Simulation summary

With DFT (r2SCAN), we obtain for Th3P4-type Th$_3$Sb$_4$ a crystal density of 9.26 g/cm³, a decomposition energy ΔE$_d$ (compound minus competing phases) of -85 meV atom⁻¹ and a cohesive energy E$_c$ of 5.09 eV atom⁻¹.

Calculations on ThNI (P4/nmm) with r2SCAN+rVV10 yield an average electron effective mass of 0.80 m₀.

Calculations on Ba$_2$SrSn$_2$O$_7$ (I4/mmm, tetragonal) with r2SCAN with independent particles and HSE06's gap, where absorption reaches 1 per μm (remark: by direct transitions alone, 0.48 eV above the indirect gap) yield a photon energy at which the absorption coefficient reaches 1 μm⁻¹ of 4.29 eV.

Calculations on SnAsBr (P-3m1) with r2SCAN+rVV10 yield a volume per atom of 31.7 Å^3/atom.

With HSE06+D3, we obtain for CaZn$_2$P$_2$ (P$\bar{3}$m1, trigonal) a calculated smallest valence-to-conduction band separation at the same k-point of 2.00 eV, a crystal density of 4.23 g/cm³ and a decomposition energy ΔE$_d$ (compound minus competing phases) of -111 meV atom⁻¹.

Calculations on CaPdIn (P$\bar{6}$2m, hexagonal) with DFT (r2SCAN) yield a solar absorptance α$_s$ (flat surface) of 33 %, a plasmonic quality factor −ε$_1$/ε$_2$ at 633 nm of 1.07, a reflectance at 633 nm of 73 % and a T$_{vis}$ (daylight, 10 nm thick film) of 43 %.

Calculations on BiTe (P-3m1) with hybrid DFT (HSE06) yield a calculated E$_g$ of 0.00 eV.

With r2SCAN+rVV10, we obtain for rock-salt YTe a magnetization M of 0.00 Bohr magnetons per atom.

Calculations on Ra$_2$SrBr$_6$ (Immm, orthorhombic) with TASK yield a calculated TASK lowest direct band gap minus fundamental band gap of 0.00 eV.

With DFT (r2SCAN), we obtain for LiAgIn$_2$ (Fm$\bar{3}$m, cubic) a magnetization M of 0.00 Bohr magnetons per atom.

Calculations on Ba$_4$PtSe$_3$ (Pm$\bar{3}$m, cubic) with HSE06, on the structure from r2SCAN+rVV10 yield an optical dielectric constant ε$_∞$ calculated with HSE06 of 5.57.

With DFT (r2SCAN), we obtain for ZnBr$_3$Cl (P2$_1$/m, monoclinic) an ε$_∞$ of 3.96.

With r2SCAN+rVV10 with independent particles and r2SCAN+rVV10's gap, we obtain for KSnSb (P6$_3$mc, hexagonal) an ion-clamped dielectric constant within the independent-particle approximation (IPA) of 10.83 and a variation of the optical absorption onset with polarisation of 0.63 eV.

With DFT (r2SCAN), we obtain for ordered Cs$_{0.5}$Na$_{0.5}$Hg$_2$ (P6/mmm, hexagonal) a magnetization M of 0.00 Bohr magnetons per atom.

Calculations on Pb2IBr2Cl (Pmc21) with r2SCAN+rVV10 yield a m*$_{DOS}$,e of 0.94 m₀, an electron effective mass in the lightest direction of 0.50 m₀, an electron effective mass in the heaviest direction of 0.72 m₀, an interband spacing to the next-higher band at the electron band edge of 0.13 eV, a density of states effective mass of holes m$_{dh}$ of 3.19 m₀ and a m$_h$* along the lightest direction of 0.69 m₀.

With r2SCAN+rVV10, we obtain for RbYI$_3$ (P6$_3$22, hexagonal) a lowest plasma energy E$_p$ over electric-field directions of 0.57 eV and a solar absorptance α$_s$ (flat surface) of 81 %.